Calculated properties

1. monoclinic ordered Sc0.25In0.25Al0.5N (space group #10): PBEsol minimum optical phonon frequency ω_min at the Γ point (imaginary modes negative) 153.4 cm^-1, mean high-frequency relative permittivity 7.580, long-wavelength index of refraction (isotropic average) 2.753
2. monoclinic WNb4 (space group #12): PBEsol minimum optical phonon frequency ω_min at the Γ point (imaginary modes negative) 113.1 cm^-1
3. hexagonal TiIrGe (space group #187): r2SCAN minimum optical phonon frequency ω_min at the Γ point (imaginary modes negative) 112.3 cm^-1
4. tetragonal TaGaP (space group #129): PET-MAD-S 1.6 (machine-learned potential) minimum optical phonon frequency ω_min at the Γ point (imaginary modes negative) 105.3 cm^-1